Calculated properties

Crystal  Space group  Functional  Remark  Energy of mixing from Ba2C2Br and Ba2C2Cl in the C2/c structure [meV/atom]
Ba4C4BrCl  C2  DFT-HSE06  doubtful: it includes the strain energy of another functional's geometry  1.812